First-principles data

Task: estimate the harmonic transition-state theory on optB88-vdW//rev-vdW-DF2 result for the surface reaction HCOOH* → COOH* + H* on the (211) face of iridium at an initial methylcyclopentadienyl (MeCp) coverage of 1.6 nm⁻² (1.82 nm² cell) (remark: the same calculation in rev-vdW-DF2 missed its lab check on clean surfaces' barriers; any barrier to entering the layer is left out).
Answer: log10 of the reaction probability per collision from the gas (300 °C, if the layer doesn't block it) 0.0